When a Pca2_1 Hf0.5Zr0.5O2 (001) slab in vacuum (6 cation layers) (polar axis c, Hf and Zr in alternate planes, with 2 × (F⁻ added on the positive face and O replaced by F on the negative face) per 26 Å² cell, faces named by its polarization as cut) is calculated with PBEsol on r²SCAN+rVV10 geometries (remark: not checked against measurements; the film left that phase as it relaxed, and what it became depends on the search; rough, as the bare film leaves this phase), the ΔE per added surface charge pair vs. the bare slab (HF consumed, H2O released, ΔE < 0 is favorable) is -2.874 eV.

When a Pca2_1 ZrO2 (101) slab in vacuum (12 cation layers) (P ∥ c, OH⁻(ads) on the P+ face and H⁺(ads) on the P− face, 1 of each per 37 Å² cell) is calculated with one-shot HSE06 on r²SCAN+rVV10 orbitals and geometries (remark: not checked against measurements; rough, as the bare film leaves this phase), the ΔE per surface charge pair added by H2O uptake, vs. the bare slab (negative if favorable) is -2.640 eV.